{"formula": "monoclinic Li4CuWO6", "sg": "C2, monoclinic", "xc": "r²SCAN", "theoretical E_g [eV]": 1.0}
{"formula": "orthorhombic Ba3Al2SnSi", "sg": "Imm2, orthorhombic", "xc": "r²SCAN", "enthalpy of formation [eV per atom]": -0.5}
{"formula": "Er3Ga5O12", "sg": "Ia-3d", "xc": "HSE06", "remark": "4f levels left out", "theoretical minimum direct band gap [eV]": 5.32}
{"formula": "YBiCu2O2Se2", "sg": "P4mm", "xc": "HSE06", "theoretical E_g [eV]": 1.4}
{"formula": "RbMnInCl4", "sg": "P21/m", "xc": "r2SCAN+U+rVV10 shifted to the HSE06 gap", "lowest photon energy with direct absorption coefficient α_dir ≥ 1 μm⁻¹ [eV]": 3.46, "theoretical absorption onset energy minus bandgap [eV]": 0.00, "lowest photon energy with direct absorption coefficient α_dir ≥ 10 μm⁻¹ [eV]": 3.73, "direct absorption coefficient at 589 nm [per μm]": 0.00, "limiting efficiency of a 0.5-micrometre-thick solar cell based on the direct absorption spectrum [%]": 1.4}
{"formula": "rhombohedral CaPuI6", "sg": "R-3, rhombohedral", "xc": "HSE06", "theoretical minimum direct band gap [eV]": 1.21}
{"formula": "monoclinic vanadium dioxyfluoride", "sg": "Cc, monoclinic", "xc": "r2SCAN shifted to the HSE06 gap", "lowest photon energy with direct absorption coefficient α_dir ≥ 1 μm⁻¹ [eV]": 3.36, "theoretical absorption onset energy minus bandgap [eV]": 0.18, "lowest photon energy with direct absorption coefficient α_dir ≥ 10 μm⁻¹ [eV]": 4.06, "direct absorption coefficient at 589 nm [per μm]": 0.00, "limiting efficiency of a 0.5-micrometre-thick solar cell based on the direct absorption spectrum [%]": 1.7}
{"formula": "tetragonal HoY4N5", "sg": "I4/mmm, tetragonal", "xc": "r²SCAN", "splitting of the top two valence bands [eV]": 0.00}
{"formula": "cubic BaSr2Ca", "sg": "F-43m, cubic", "xc": "r²SCAN", "Ba 5p PDOS per atom integrated over occupied states": 6.0, "mean energy of the filled barium 5p states measured from the Fermi level [eV]": -14.57}
{"formula": "orthorhombic UMoC2", "sg": "Pnma, orthorhombic", "xc": "r²SCAN", "density of states at the Fermi energy [per eV per atom]": 0.61}
{"formula": "orthorhombic Ba2MnS3", "sg": "Pnma, orthorhombic", "xc": "r2SCAN+rVV10", "Ba 5p PDOS per atom integrated over occupied states": 6.0, "occupied Ba 5p band center relative to the valence band maximum [eV]": -12.18, "Mn 3d PDOS per atom integrated over occupied states": 5.4, "occupied Mn 3d band center relative to the valence band maximum [eV]": -2.33, "S 3p PDOS per atom integrated over occupied states": 5.3, "occupied S 3p band center relative to the valence band maximum [eV]": -1.94}
{"formula": "tetragonal Mn2Pd9Te", "sg": "P4/mmm, tetragonal", "xc": "r²SCAN", "enthalpy of formation [eV per atom]": -0.3}
{"formula": "SrO2", "sg": "C2/c", "xc": "r²SCAN", "stiffness coefficient c44 [GPa]": 44.0, "stiffness coefficient c55 [GPa]": 29.7, "stiffness coefficient c66 [GPa]": 20.3, "stiffness coefficient c15 [GPa]": -10.5, "stiffness coefficient c25 [GPa]": -16.6, "stiffness coefficient c35 [GPa]": -2.6}
{"formula": "monoclinic Cs3Pr2YSe6", "sg": "C2/m, monoclinic", "xc": "r2SCAN+rVV10", "shortest Y–Se distance [angstrom]": 2.90, "shortest Pr–Se distance [angstrom]": 2.99, "shortest Cs–Se distance [angstrom]": 3.56}
{"formula": "orthorhombic V3BO6", "sg": "Pnma, orthorhombic", "xc": "r2SCAN+U", "saturation magnetisation μ_0M_s [T]": 0.72}
{"formula": "monoclinic Na4NiRhO6", "sg": "C2, monoclinic", "xc": "r2SCAN+U", "Ni magnetic moment [μ_B]": -1.25, "Rh magnetic moment [μ_B]": 0.96}
{"formula": "triclinic Ca2CoIrO6", "sg": "P-1, triclinic", "xc": "HSE06", "theoretical E_g [eV]": 1.4}
{"formula": "rhombohedral GaRhO3", "sg": "R-3, rhombohedral", "xc": "r²SCAN", "Ga 4s PDOS per atom integrated over occupied states": 0.5, "occupied Ga 4s band center relative to the valence band maximum [eV]": -7.05, "Ga 4p PDOS per atom integrated over occupied states": 0.7, "occupied Ga 4p band center relative to the valence band maximum [eV]": -5.45, "Rh 4d PDOS per atom integrated over occupied states": 7.3, "occupied Rh 4d band center relative to the valence band maximum [eV]": -2.15}
{"formula": "VW2B2", "sg": "P4/mbm", "xc": "r²SCAN", "CIELAB lightness L*": 80, "a*": -2, "colour coordinate b*": 4, "chroma (C*_ab)": 4}
{"formula": "BiCuPdTe3", "sg": "P212121", "xc": "r2SCAN+rVV10", "Bi 6s PDOS per atom integrated over occupied states": 1.9, "occupied Bi 6s band center relative to the valence band maximum [eV]": -10.91, "Bi 6p PDOS per atom integrated over occupied states": 2.7, "occupied Bi 6p band center relative to the valence band maximum [eV]": -3.19, "Cu 3d PDOS per atom integrated over occupied states": 9.8, "occupied Cu 3d band center relative to the valence band maximum [eV]": -2.45}
{"formula": "orthorhombic Hf2ZrN", "sg": "Pnna, orthorhombic", "xc": "r²SCAN", "Hf 5d PDOS per atom integrated over occupied states": 2.8, "mean energy of the filled hafnium 5d states measured from the Fermi level [eV]": -1.83, "Zr 4d PDOS per atom integrated over occupied states": 2.9, "mean energy of the filled zirconium 4d states measured from the Fermi level [eV]": -1.69, "N 2p PDOS per atom integrated over occupied states": 4.1, "mean energy of the filled nitrogen 2p states measured from the Fermi level [eV]": -5.06}
{"formula": "rhombohedral BaIn2SnBr6", "sg": "R3, rhombohedral", "xc": "r2SCAN+rVV10 shifted to the HSE06 gap", "lowest photon energy with direct absorption coefficient α_dir ≥ 1 μm⁻¹ [eV]": 3.03, "theoretical absorption onset energy minus bandgap [eV]": 0.06, "lowest photon energy with direct absorption coefficient α_dir ≥ 10 μm⁻¹ [eV]": 3.51, "direct absorption coefficient at 589 nm [per μm]": 0.00, "limiting efficiency of a 0.5-micrometre-thick solar cell based on the direct absorption spectrum [%]": 4.2}
{"formula": "orthorhombic Rh5PtGa6", "sg": "Immm, orthorhombic", "xc": "r²SCAN", "remark": "metallic, and in good metals electrons carry most of the heat", "B/G ratio": 3.00, "speed of longitudinal sound waves [km/s]": 5.13, "transverse acoustic velocity [km/s]": 2.46, "mean sound velocity v_m [km/s]": 2.77, "Debye characteristic temperature [K]": 344, "minimum lattice thermal conductivity [W/(m K)]": 0.97}
{"formula": "orthorhombic Tl3WO7", "sg": "Cmcm, orthorhombic", "xc": "r²SCAN", "partial DOS of Tl 6s states at E_F per eV and Tl atom": 0.12, "partial DOS of Tl 6p states at E_F per eV and Tl atom": 0.022, "partial DOS of W 5d states at E_F per eV and W atom": 0.088, "partial DOS of O 2p states at E_F per eV and O atom": 0.053}